First-principles data

r2SCAN+rVV10 predicts that Y2Cl3 (space group C2/m) has an atomic volume of 25.6 Å3/atom.
r2SCAN+rVV10 gives NaAgTe6 (space group P4/mmm) a mass density of 6.40 g/cc, an E_coh of 2.60 eV per atom and a density of states at the Fermi level of 0.44 per eV per atom.
DFT (PBEsol) gives trigonal ThBa2S3 (space group P-3m1) a mass density of 6.04 g/cc and a density of states at the Fermi level of 0.36 per eV per atom.
HSE06 hybrid DFT gives tetragonal InBe2AgTe4 (space group I-4) a theoretical direct band gap of 1.64 eV.
phonons alone in PBEsol, at 300 K predicts that tetradymite-type Hf2PTe2 has an electron MFP at 300 K of 6.2 nm.
r2SCAN meta-GGA predicts that monoclinic PbTeO3 (space group P21/c) has a high-frequency dielectric constant ε∞ of 4.54, a frequency of the lowest Γ-point optical mode of 31 cm^-1, a wavenumber of the highest vibrational mode at the Brillouin zone center with TO–LO splitting of 745 cm^-1 and a minimum principal static dielectric constant εs,min of 12.23.
DFT (PBEsol) gives tetragonal Pb2Mg4CaGe (space group P4/mmm) an atomic volume of 25.5 Å3/atom.
HSE06 hybrid DFT predicts that monoclinic Mo2YCsO8 (space group P2/c) (remark: without LO-TO splitting) has a top zone-centre optical mode of 998 cm^-1.